Simulation summary

(111)-oriented CoSi2 with a bare surface ending in the atomic planes Si, Co, Si, Sn atom (in C6H18N3Sn; bonded to 3 N, and to Co and 2 Si of the surface) of reacted Sn(NMe2)4 (split into C6H18N3Sn (on Co and Si) and C2H6N (on Si)), coverage 0.91 per nm²; r²SCAN+rVV10 (remark: other products may be lower); minimum bond distance r_min(Sn–N): 2.04 Å; length of the longest tin–nitrogen bond: 2.33 Å; Sn(adsorbate)-Co(surface) bond distance: 2.61 Å; minimum Sn–Si bond distance to the substrate: 2.70 Å; largest Sn(adsorbate)–Si(surface) bond distance: 2.80 Å; vertical offset Δz from the highest non-H atom of the pre-adsorption surface: 1.8 Å
(101) surface of α-cristobalite SiO2 with a single-silanol density of 4.9 nm⁻², Sn atom (in C6H18N3Sn; bonded to 3 N, and to O of the surface) of the adsorbed product of the step O-H* + Sn(NMe2)4 → O-Sn(NMe2)3* + HNMe2, coverage 0.61 per nm²; r²SCAN+rVV10 (remark: the product may have lower forms); minimum bond distance r_min(Sn–N): 2.02 Å; length of the longest tin–nitrogen bond: 2.08 Å; Sn(adsorbate)-O(surface) bond distance: 1.95 Å; vertical offset Δz from the highest non-H atom of the pre-adsorption surface: 1.7 Å
Ru(0001)-(2×2) with 0.25 ML of O in hcp sites, Sn atom (in C6H18N3Sn; bonded to 3 N, and to 2 Ru of the surface) of reacted Sn(NMe2)4 (split into C6H18N3Sn (on Ru) and C2H6N (on Ru)), coverage 0.99 per nm²; r²SCAN+rVV10 (remark: other products may be lower); minimum bond distance r_min(Sn–N): 2.06 Å; length of the longest tin–nitrogen bond: 2.24 Å; minimum Sn–Ru bond distance to the substrate: 2.70 Å; largest Sn(adsorbate)–Ru(surface) bond distance: 2.89 Å; vertical offset Δz from the highest non-H atom of the pre-adsorption surface: 1.3 Å
clean Ir(111), Sn atom (in C6H18N3Sn; bonded to 3 N, and to Ir of the surface) of reacted Sn(NMe2)4 (split into C6H18N3Sn (on Ir) and C2H6N (on Ir)), coverage 0.98 per nm²; r²SCAN+rVV10 (remark: other products may be lower); minimum bond distance r_min(Sn–N): 2.06 Å; length of the longest tin–nitrogen bond: 2.18 Å; Sn(adsorbate)-Ir(surface) bond distance: 2.54 Å; vertical offset Δz from the highest non-H atom of the pre-adsorption surface: 2.4 Å